Computed values

Calculations on Sc substituting for In in InAl2BN4 (space group P-42m) (1 in 8) with optPBE-vdW yield a calculated largest energy gap near the Fermi level of 2.301 eV and a calculated energy gap between occupied and unoccupied states of 2.301 eV.